Simulation summary

[r²SCAN] K4HClBr2 [P2/m], (001) plane strained biaxially by +1.5%: total (electronic + ionic) dielectric constant = 7
[GGA-PBEsol] Ca3HgF8 [Pm-3m]: total (electronic + ionic) dielectric constant = 9